GGA-PBEsol run on LaB₂O₄Cl (P1̄) finished: maximum first-shell bond length around lanthanum = 2.700 Å
LDA run on In₄Se₃S (P3m1) finished: directionally averaged hole effective mass (harmonic mean) = 0.098 m₀, shear modulus (VRH average) = 16.89 GPa, isotropic Young's modulus in the Voigt–Reuss–Hill (VRH) scheme = 43.56 GPa, C11 = 72.14 GPa, C12 = 25.91 GPa